DFT results

- reaction Ru(EtCp)2* → Ru(EtCp)* + (EtCp)* on Ru(0001) precovered with 1.3 (EtCp) per nm², 1.59 nm² surface supercell: rev-vdW-DF2 (remark: DFT didn't follow the whole path) Ru-C distance in the transition state (breaking bond) 2.19 Å, magnitude of the transition state's imaginary frequency (rigid slab) 110 cm-1, net Bader charge on the adsorbate in the transition state -0.37 e, zero-point correction to the forward barrier -0.11 eV